Calculations on a surface Ta atom (bonded to 4 N, and to Se of the adsorbate; 0.6 Å below the adsorbate-free surface's top heavy atom) beside reacted H2Se (split into HSe (on Ta) and H (on N)) on bare cubic TaN(100), distorted (coverage 0.65 per nm²) with RPBE ΔSCF on r2SCAN+rVV10 geometries (remark: its lab check passed, but had no case like this; the thin slab distorts; the surface is metastable, as it has a lower form; the slab is probably too thin, so it may be 0.4 eV off; other products may be lower) yield a binding energy offset of the tantalum 4f7/2 photoemission peak from the substrate's own peak of -0.62 eV.

With PBEsol ΔSCF on r2SCAN+rVV10 geometries, we obtain for a Ta atom (in C6H20N4Ta; bonded to 4 N, and to O of the surface) of the adsorbed product of the step O-Ta(NMe2)4* + NH3 → O-Ta(NH2)(NMe2)3* + HNMe2 (earlier: Ta(NMe2)5 binds at O-H and loses NMe2 as HNMe2) on α-cristobalite SiO2(101) surface with 4.9 single silanol groups per nm² (coverage 0.61 per nm²) (remark: not checked against measurements; the product may have lower forms; less sure for a transition metal in a compound) a ΔE_B(Ta 4f7/2) relative to Ta bonded to 5 N in gas-phase PDMAT of 1.26 eV.

Calculations on a Ta atom (in C8H24N4Ta; bonded to 4 N, and to 2 O of the surface) of the adsorbed product of the step O-H* + Ta(NMe2)5 → O-Ta(NMe2)4* + HNMe2 on hydroxylated monoclinic HfO2(-111), with 2.3 terminal OH and 2.3 bridging OH per nm² (coverage 0.76 per nm²) with r2SCAN ΔSCF on r2SCAN+rVV10 geometries (remark: not checked against measurements; the product may have lower forms; less sure for a transition metal in a compound) yield a ΔE_B(Ta 4f7/2) relative to Ta bonded to 5 N in gas-phase PDMAT of 0.80 eV, an initial-state part of the Ta 4f7/2 shift (relative to Ta bonded to 5 N in gaseous Ta(NMe2)5) of 1.65 eV and a final-state (screening) part of the Ta 4f7/2 shift (relative to Ta bonded to 5 N in gaseous Ta(NMe2)5) of -0.85 eV.

Calculations on a Ta atom (bonded to 5 F, and to Ni of the surface) of intact adsorbed TaF5 on bare NiSi(010), in the setting Pnma, whose b is the shortest axis (coverage 0.89 per nm²) with PBEsol ΔSCF on r2SCAN+rVV10 geometries (remark: not checked against measurements; the thin slab distorts; the surface is metastable, as it has a lower form; partly dissociated, with a bond stretched by over 18%; at best metastable, as a reacted form is lower; less sure for a transition metal in a compound) yield a work-function-corrected Ta 4f7/2 binding energy shift vs. Ta with 5 bonded F neighbours in TaF5 vapour (Φ of the adsorbate-free surface added) of -4.66 eV.